According to LDA, BaSrRh4Ge2As2 in Amm2 (remark: doubtful: it includes the strain energy of another functional's geometry) has a mixing energy relative to BaRh2GeAs and SrRh2GeAs in the I4mm structure of 15.85 meV/atom.